Simulation summary

When monoclinic In2AlGaN4 (Pm, monoclinic) is calculated with GGA-PBE, the energy of mixing from InGaN2 and InAlN2 in the Pm structure is 1.037 meV/atom.
When S-site Br (Br_S) in tetragonal Li2AgNbS4 (P-42m, tetragonal) (doped with 12.5% bromine) is calculated with r²SCAN, the net spin moment of the cell is 1 μB and the largest spin moment on one atom is 0.380 μB.
When monoclinic HfSSe (P21/m, monoclinic) is calculated with optB88-vdW, the mean electron mass is 0.73 electron masses.
When orthorhombic Sn3ZnO4 (Amm2, orthorhombic) is calculated with MACE-MPA-0+D3(BJ) (machine-learned potential) (remark: without LO-TO splitting), the top optical phonon is 495 cm⁻¹.
When monoclinic ordered Hf0.25Zr0.75Si (Pm, monoclinic) is calculated with rVV10, the calculated band gap is 0.00 eV.
When cubic Zr4Co4BiSb3 (P-43m, cubic) is calculated with DFT-LDA (remark: doubtful: it includes the strain energy of another functional's geometry), the energy of mixing from ZrCoBi and ZrCoSb in the F-43m structure is 2.430 meV/atom.
We ran PBE+D3(BJ) on trigonal ordered Zr0.5Ti0.5S2 (P-3m1, trigonal) and found that its lattice constant a is 3.509 Å and its lattice constant c is 11.19 Å.
When Al-site Zn (Zn_Al) (next to 4 Sb) in trigonal In4Al2P3Sb3 (P3m1, trigonal) (site fraction 1/6) is calculated with DFT-LDA, the calculated gap between filled and empty levels is 0.000 eV.